First-principles data

DFT-r2SCAN run on monoclinic Ca5YS6 in C2/m finished: modulus of rigidity = 46.9 GPa, modulus of elasticity = 114 GPa, Poisson's ratio = 0.22, ρ = 2.95 g cm⁻³, bulk modulus −V(∂P/∂V) = 67.1 GPa, universal anisotropy factor AU = 0.40
DFT-r2SCAN run on tetragonal HfSiS in P4/nmm finished: modulus of rigidity = 99.0 GPa, modulus of elasticity = 240 GPa, Poisson's ratio = 0.21, ρ = 7.94 g cm⁻³, bulk modulus −V(∂P/∂V) = 139 GPa, universal anisotropy factor AU = 0.21
DFT-r2SCAN run on orthorhombic TaNb12Al3 in Pmmm finished: modulus of rigidity = 58.9 GPa, modulus of elasticity = 158 GPa, Poisson's ratio = 0.34, ρ = 8.10 g cm⁻³, bulk modulus −V(∂P/∂V) = 170 GPa, universal anisotropy factor AU = 0.25
DFT-r2SCAN run on orthorhombic RhGa3 in Cmcm finished: modulus of rigidity = 41.0 GPa, modulus of elasticity = 110 GPa, Poisson's ratio = 0.34, ρ = 8.33 g cm⁻³, bulk modulus −V(∂P/∂V) = 102 GPa, universal anisotropy factor AU = 4.0